{"formula": "zinc and tungsten co-doped Hf0.5Zr0.5O2, monoclinic P21/c polymorph, 3.12% and 3.12% of cation sites respectively", "case": "zero pressure, one Hf15Zr15ZnWO64 SQS", "xc": "PBEsol", "direction-averaged clamped-strain static permittivity": 20.3, "smallest eigenvalue of the static εr tensor at zero strain change": 16.7, "second-largest principal static permittivity at constant strain": 21.2, "maximum principal static dielectric constant, strain-clamped": 23.0}
{"formula": "perovskite-type CaTiO3 in which barium replaces 1 of the calcium atoms and zirconium replaces 1 of the titanium atoms in 8 formula units", "case": "one SQS supercell relaxed to zero stress, P1 symmetry", "xc": "PBEsol", "remark": "not checked against measurements", "highest optical phonon frequency at q = 0 (40-atom cell, no non-analytical correction) [cm^-1]": 805}